Computed values

compound & symmetry & system & method & remark & magnetization M [μ_B/atom] \\
\hline
Co2AgAl & P-6m2 & (11-20) surface, 8.0 Å film & DFT-PBEsol & - & 0.55 \\
SrNi$_2$ZnF$_8$ (strontium nickel zinc fluoride) & #65 & - & DFT-HSE06 & - & 0.33 \\
Fe-Ru-Ni-Cu compound FeRu$_2$Ni$_2$Cu & #5 & - & DFT-r2SCAN & not the ground state & 1.03 \\
Mn-Al-Zn compound Mn$_4$Al$_3$Zn & #229 & - & DFT (LDA) & - & 1.00 \\
Th3NpO4Se4 & I4mm & - & DFT-HSE06 & - & 0.25 \\
Mn-Fe-Ni compound MnFe$_3$Ni & #160 & - & HSE12s & - & 2.69 \\
Fe2Co2Ni & I4mm & (100) surface, 3.7 Å film & HSEsol & doubtful: the run may have ended in a false, metastable or unconverged electronic or spin state & 2.20 \\
BaCo$_2$F$_6$ (barium cobalt fluoride) & #162 & - & DFT-r2SCAN & - & 0.67 \\
Hf-Ir-Co compound Hf$_2$IrCo$_2$ & #127 & (100) surface, 9.9 Å thick layer & DFT-HSE06 & - & 0.47 \\
W-Cr compound WCr & - & slab model of the (001) surface, ≈12 Å thick, W → V substitution at the outermost W sites & DFT-r2SCAN & doubtful & 0.40 \\
TiCrSiN & #160 & - & DFT-HSE06 & - & 0.58 \\
Ta-Nb-Mn-Ru compound TaNbMnRu$_3$ & #139 & - & DFT-r2SCAN & - & 0.77 \\
BaCrS2 & P4/nmm & (100) surface, 11.4 Å film & r²SCAN+rVV10 & - & 1.00 \\
orthorhombic barium vanadium sulfide (110) surface & - & 11.5 Å thick layer & DFT-PBEsol & - & 0.09 \\
PtVSSe$_3$ & #8 & two-dimensional crystal, layer count 1 & r²SCAN+D3(BJ) & - & 0.17 \\
MnFe & P-3m1 & (10-10) surface, 8.5 Å film & DFT-PBEsol & doubtful & 0.13 \\
CoNiCu4 & R-3m & - & DFT-r2SCAN & - & 0.36 \\
Fe-Pt-Ni compound FePtNi$_2$ & #119 & - & r²SCAN+rVV10 & - & 1.24 \\
Nb-Fe compound Nb$_5$Fe & #65 & (100) surface, 9.1 Å thick layer & MS-B86bl & - & 0.14 \\
Co$_8$BC$_3$ & #12 & - & DFT-HSE06 & - & 0.69 \\
Fe-Pd-Ni compound Fe$_4$Pd$_4$Ni$_5$ & #87 & (100) surface, 14.0 Å thick layer & AM05 & - & 1.28 \\
RuCs$_2$F$_2$I$_3$Br & #42 & - & DFT-PBEsol & - & 0.22 \\
RhPd4Ni4 & I4/mmm & (110) surface, 11.2 Å film & HSE12 & doubtful: the cells may be in different spin or electronic states, so their differences needn't come from the stated change & 0.78 \\
B2 neptunium arsenide & - & - & LDA+SOC & - & 1.68 \\